Crystal  Space group  Case  Theory  Remark  Result
Al4Ga2Se3S3  -  sheet  GGA-PBE  doubtful  lattice constant b 19.20 Å
CoNiSi₄(112̄0) surface  R3̄m  t_film = 7.6 Å  GGA-PBEsol  doubtful  density of states within about 0.2 eV of the Fermi level 0.406 states/eV per atom
ZrTiO4  I-4m2  neutral Zr vacancy, under +1.6% of biaxial strain in the (001) plane, 30-atom cell  GGA-PBE  -  net spin moment of the cell 4.001 μB
Cd2STe  P3m1  (11-20) surface, 4.3 Å film  GGA-PBEsol  -  computed smallest direct gap 2.309 eV
Ti₂Mo₂CN  I4̄m2  -  vdW-DF-C09  doubtful: it includes the strain energy of another functional's geometry  energy of formation -0.77 eV per atom
FeB-type HfSi(100) surface  Pnma  t_film = 10.2 Å  LDA  -  density of states within about 0.2 eV of the Fermi level 0.497 states/eV per atom
Nb2W2Mo  C2/m  (100) surface, 13.2 Å film  GGA-PBE  -  density of states within about 0.2 eV of the Fermi level 0.751 states/eV per atom
Sr₂ScTaO₆  Fm3̄m  -  GGA-PBEsol  -  static permittivity 147.1